Calculated properties

Si2N2O (disilicon dinitride oxide) (Cmc21) by GW (G₀W₀@PBE) -> calculated band gap 6.95 eV
PbSn4SeTe4 (I4/mmm), +2% biaxial strain in the (001) plane by DFT (PBEsol) -> strain along the (001) plane normal -0.187 %